Simulation summary

## Cu7O7AsF5 (Fdd2)
r²SCAN results
largest atomic moment: 0.69 μB
magnetisation: 0.00 T
lead of parallel spins over the best other order: -27 meV per magnetic atom

## Sc3Sn4B (P-1)
r²SCAN results
remark: the magnetic order is undecided
largest atomic moment: 0.14 μB
magnetisation: 0.01 T
size of the spin polarisation at Fermi level: 1 %